First-principles data

r2SCAN+rVV10 run on Sb4Se3Te3 (space group P-1), neutral Sb vacancy (site 1 of 2), simulation box of 30 atoms finished: calculated largest gap near E_F = 0.212 eV, calculated energy gap between occupied and unoccupied states = 0.000 eV; vs experiment: undoped Sb2Se1.5Te1.5 (alloy): optical gap = 0.09 eV (optical properties)
HSE06 run on GeN4Si2 (space group Pm), neutral N vacancy (site 3 of 8), simulation box of 28 atoms finished: calculated largest gap near E_F = 2.033 eV, calculated energy gap between occupied and unoccupied states = 0.000 eV
PBE+D3(BJ) run on InGa3S4 (space group P3m1), Cl substituting for S (site 1 of 4), 2.78% Cl (remark: doubtful: the moment doesn't fit the electron count, so bands are partly filled on this k-mesh) finished: calculated largest gap near E_F = 1.137 eV, calculated energy gap between occupied and unoccupied states = 0.000 eV
PBEsol run on In2Mg3O8Si (space group P1), substitutional F on the O site (site 3 of 8), site fraction 1/16 (remark: doubtful: the cell isn't fully relaxed) finished: calculated largest gap near E_F = 1.659 eV, calculated energy gap between occupied and unoccupied states = 0.000 eV